First-principles data

LDA run on Zr3Si3N8 (R3), neutral oxygen at an interstitial site (O_{i}), relative to the pure elements, supercell of 28 atoms (remark: doubtful: it includes the strain energy of another functional's geometry) finished: E_f = -2.23 eV